When the recoil ejection of Mo from the surface of monolayer of MoS<sub>2</sub> with S replaced by O at 2.9 per nm² (single MD trajectory, 19.8 eV outward normal recoil of Mo (4 Mo-S, 2 Mo-O surface bonds, depth 1.66 Å below the top atom), cell area 1.40 nm², 0 K) is calculated with r²SCAN molecular dynamics, the molybdenum height increase Δh at 81.66 fs is 3.52 Å, the molybdenum height increase Δh at 105.66 fs is 4.05 Å, the molybdenum height increase Δh at 133.37 fs is 4.54 Å, the molybdenum height increase Δh at 165.19 fs is 5.01 Å and the molybdenum height increase Δh at 204.19 fs is 5.51 Å. When the recoil ejection of Mo from the surface of initially bare Mo(100), then modified (added S: 2.5 per nm²) (kick along the outward normal to the Mo atom, which has 9 Mo-Mo and 1 Mo-S bonds to the surface and lies 0.98 Å below the highest atom, 0.79 nm² cell at 0 K, one trajectory after a recoil of 7.046 eV) is calculated with r²SCAN molecular dynamics, the molybdenum height increase Δh at 162.98 fs is 3.52 Å, the molybdenum height increase Δh at 209.69 fs is 4.04 Å and the molybdenum height increase Δh at 260.65 fs is 4.52 Å.